Simulation summary

[B2GP-PLYP-D3(BJ)//ωB97X-D3(BJ)] the gas-phase dissociative ionization e⁻ + WF2Cl3 → WFCl3 + F⁺ + 2 e⁻ (remark: not checked against measurements): minimum energy thermochemically required for the reaction at 0 K = 21.98 eV
[rev-vdW-DF2] adlayer of MoCp on Mo/Si-terminated tetragonal MoSi2(110), 1.25 nm² cell: Φ at 5.6 adsorbates per nm² = 3.63 eV, mean Bader charge per adsorbate at 5.6 per nm² = 0.01 e
[r²SCAN] GaN, Fe_Ga–H_i pair, charge 0, Cs symmetry, local vibrational mode: the highest of 4, mainly a stretch of N-H: harmonic frequency = 3161 cm^-1, harmonic LVM frequency ω after D-for-H substitution at the defect = 2301 cm^-1, harmonic LVM frequency for ¹⁵N instead of ¹⁴N at one nitrogen located 1.03 Å from the defect hydrogen = 3154 cm^-1
[r²SCAN] NiAl (space group Pm-3m), in compression along [111], other stresses relaxed (remark: past the first instability in r2SCAN): transverse strain ε_[1-10] under an applied compressive strain of 12% = 2.5 %, transverse strain ε_[1-10] under an applied compressive strain of 14% = 2.9 %, transverse strain ε_[1-10] under an applied compressive strain of 16% = 3.3 %, transverse strain ε_[1-10] under an applied compressive strain of 18% = 3.8 %, transverse strain ε_[1-10] under an applied compressive strain of 20% = 4.3 %, transverse strain ε_[1-10] under an applied compressive strain of 22% = 4.9 %
[r2SCAN+rVV10] bare Ir(111), Cl atom (bonded to Al, and to Ir of the surface) of intact adsorbed AlMe2Cl, coverage 0.98 per nm² (remark: partly dissociated, with a bond stretched by over 18%): r(Cl-Al) = 2.27 Å, r(Cl_ads–Ir_surf) = 2.48 Å, vertical offset Δz from the highest non-H atom of the pre-adsorption surface = 2.5 Å
[r2SCAN+rVV10] Cd-doped wurtzite ZnO with Cd on 41.7% of cation sites, stress-free, one quasi-random Zn28Cd20O48 cell, uniform polarization reversal through the layered hexagonal structure: transition-state cell volume normalized per cation site = 25.59 Å3, (c/a)_TS = 1.285, computed Eg (at the transition state) = 0.66 eV
[LAK on r2SCAN geometries] indium zinc oxide (amorphous, 1 In per 5 Zn), Zn atom (neighbours O at 1.89, 1.98 and 2.20 Å; H at 1.58 Å; nearest metal Zn at 2.56 Å; 1.58 Å from the defect) at an O vacancy holding two H (charge 0; as two H on metals; the missing O was bonded to 1 In and 3 Zn; nearest metals Zn at 2.0 Å, Zn at 2.1 Å, In at 2.4 Å, Zn at 2.6 Å and Zn at 2.6 Å) (remark: such values missed their lab check; a learned potential made the glass): ⁶⁷Zn quadrupolar coupling constant C_Q = 35.2 MHz, asymmetry ηQ of the quadrupole coupling tensor = 0.62
[r²SCAN] O-vacancy defect near the interface between Al2O3 and GaN(0001), 1.1 Å into the amorphous Al2O3 from interface 2, the N face, (000-1), of GaN against Al2O3, at a site bonded to 3 Al, Fermi level at the VBM of GaN, against O2 molecules (remark: one site in one model; the defect moves or rebonds away from this site; not converged with the cell's size; not checked against measurements): formation energy for a defect charge of -2 = 12.59 eV
[r²SCAN] H interstitial in amorphous In-Ga-O (In:Ga = 1:5), charge -1, as a hydroxyl whose O is bonded to Ga at 1.99 Å, Ga at 2.18 Å, In at 2.25 Å, with the next O 2.29 Å from H (remark: a learned potential made the glass; this method's wavenumbers just missed their lab check): harmonic wavenumber of the O–H stretching mode = 3730 cm^-1, d_O-H = 0.967 Å, Bader charge of the hydrogen atom = 0.57 e
[HSE06] cubic Sc2O3 (space group Ia-3), Cu_Sc defect, on the 8a site with 6 O neighbours at a mean 2.12 Å (remark: this method missed its lab check on levels): ZPL position for hole capture by a center of charge -2 = 3.92 eV, relaxation energy E_rel (hole capture, initial charge -2) = 1.75 eV, mean energy of the phonons coupled to hole capture by a centre of charge -2 = 47 meV, lower-bound Huang-Rhys factor for capture of a hole by the defect with charge -2 = 37.0, classical barrier ΔEb for non-radiative hole capture in the -2 charge state = 0.67 eV, PL band maximum ħω_max for radiative capture of a VBM hole in charge state -2 = 2.17 eV
[r²SCAN] amorphous-phase InGaZnO4, In atom (bonded to 6 O at 2.07 to 2.41 Å), defect-free, quenched sample 1 (remark: such values missed their lab check, which had only other elements; a learned potential made the glass): ¹¹⁵In nuclear quadrupole coupling constant (C_Q) = 266 MHz, asymmetry ηQ of the quadrupole coupling tensor = 0.55
[RPBE + defect scattering theory] Pt2Si (space group I4/mmm) (remark: not checked against measurements; this defect holds the excess only below a site fraction of about 2e-02 at 400 °C; spin-orbit coupling would change it): vacancy resistivity per at.% of Si in excess of stoichiometry, dilute limit, for vacant Pt sites = 20.9 μΩ cm
[HSE06] defect of charge +2 consisting of holes self-trapped as a peroxide in an amorphous oxide of indium, gallium and zinc in the atomic ratio 10:1:1, on atoms within a few Å of an O site at the top of the valence band, originally bonded to Zn at 1.91 Å, In at 2.09 Å, In at 2.11 Å (remark: a learned potential made the glass; not checked against measurements, and a related check on crystals missed; one site in one model): trap depth Ec − Et (0/2+) = 1.12 eV, trap level Et − Ev (0/2+) = 0.89 eV
[RPBE on r2SCAN geometries] Al3Sc (space group Pm-3m), Zn migration by the vacancy mechanism, on Al's site, paired with a vacancy of Al (remark: not checked against measurements): solute–vacancy binding energy (positive = attractive) = -0.04 eV
[PBEsol] Au2 cluster on freestanding monolayer MoS2 with one in 16 top S atoms missing, lowest form found, unreacted with the surface (remark: the same calculation in r2SCAN+rVV10 missed its lab check): excess energy per atom relative to the bulk metal = 0.89 eV, cohesive energy per atom of the adsorbed cluster, including its bonding to the surface, vs. free atoms (positive = bound) = 2.85 eV
[ωB97M-V//ωB97X-D3(BJ)] the product complex of the gas-phase ligand exchange Ir(CH2CHCH2)(CO)3 + BH3 → IrH(CO)3 + BH2CH2CHCH2, singlet (remark: not checked against measurements): relative enthalpy at 298 K (vs. separated reactants) = -97.7 kJ/mol